Q: What does r²SCAN give for cubic BaCa<sub>15</sub>S<sub>16</sub> (Im-3m)?
A: The bulk modulus is 60 GPa.

Task: estimate the r²SCAN+rVV10 result for D022-ScAl<sub>3</sub> (I4/mmm).
Answer: bulk modulus 91 GPa
Experimentally, ScAl3 (L1_2, Pm-3m) has a bulk modulus of 99 GPa (298 K).